La₄Co₅Ru intermetallic in C2/m, temperature: 1200 by PET-OMat → difference between the largest and the smallest expansion along the cell's axes, from 300 K to 1200 K, in dynamics under a universal potential 26.3 10⁻⁶/K